First-principles data

Calculations on Cu2SnS3 [Imm2] with HSE06 hybrid DFT (remark: doubtful) yield a theoretical Eg of 0.48 eV. Calculations on Ga_{Au} (next to 2 Si) in Ba2Au3Si [Pmm2] (sublattice concentration 1/12) with HSE06 hybrid DFT yield a DOS within ~0.4 eV of EF of 0.429 states/eV per atom. Calculations on Cl_{S} (site 2 of 10) in CuZn3InS5 [P1] (Cl doping level: 5%) with DFT (PBEsol) (remark: doubtful: the moment doesn't fit the electron count, so bands are partly filled on this k-mesh) yield a net spin magnetisation per cell of 0.750 μB and a largest atomic spin magnetic moment of 0.168 μB. Calculations on a (11-20) film of InAu2SbBi2 (ca. 9 Å thick, in the ordered crystal's own setting, outermost In sites occupied by Al) with HSE06 hybrid DFT yield a vacuum work function of 4.16 eV. Calculations on the Sr2AuN (11-20) surface [R-3m] (5.7 Å thick layer) with r2SCAN meta-GGA yield a CBM depth below vacuum of 2.71 eV. With rev-vdW-DF2, we obtain for BiSbSeTe2 [Cm] a volume per atom of 31.7 A^3/atom. With B3PW91, we obtain for As_{Sb} (site 2 of 3) in In5AlSb6 [P-4m2] (sublattice concentration 1/24) a theoretical widest DOS gap near the Fermi level EF of 0.639 eV and a theoretical HOMO-LUMO energy gap ΔEHL of 0.639 eV. With PET-MAD-S 1.6 (machine-learned potential), we obtain for Hf_{In} in chalcopyrite CuInSe2 [I-42d] (sublattice concentration 1/8) a substitution energy of -0.75 eV. Calculations on BaAgZn2 [R3m] with PET-OMAD-S (machine-learned potential) yield an elastic constant C44 of 7.73 GPa, a Poisson's ratio (Hill) of 0.343, a polycrystalline P-wave velocity of 3.107 km s⁻¹, a transverse elastic wave velocity in the polycrystal of 1.519 km s⁻¹ and a ΘD (elastic) of 174.6 K. With PET-OMat-S (machine-learned potential), we obtain for Pd5Sn [Cmme] an incompressibility of 152 GPa. With DFT-LDA, we obtain for a neutral Au-on-Zr antisite in Zr4AuGa [P4/mcc] (24-atom cell, from the pure elements) (remark: doubtful: it includes the strain energy of another functional's geometry) an E_form of 0.13 eV. Calculations on Li3TeF [Pm-3m] with WC yield an incompressibility of 45 GPa. With r2SCAN meta-GGA, we obtain for Fe_{Ir} in MgIrP [P2_1/c] (sublattice concentration 1/8) a DOS within ~0.4 eV of EF of 0.278 states/eV per atom. In the lab, BaTiO3 (phase not stated) shows an electron affinity of 3.82 eV (conduction band minimum relative to vacuum). Calculations on the BaTiO3 (001) surface [P2_1/m] (6.3 Å thick layer) with HSE06 hybrid DFT yield a CBM depth below vacuum of 0.97 eV. With DFT (PBEsol), we obtain for Ga13N2 [R-3m] an elastic constant C33 of 145.1 GPa, an elastic constant C44 of 25.84 GPa, a maximum zone-centre vibrational frequency of the computational cell of 548.6 cm-1, a Poisson's ratio (Hill) of 0.309, a polycrystalline P-wave velocity of 4.569 km s⁻¹ and a transverse elastic wave velocity in the polycrystal of 2.404 km s⁻¹. Calculations on Ga2S2Te [R-3m] with r²SCAN+D3(BJ) yield a theoretical Eg of 0.00 eV.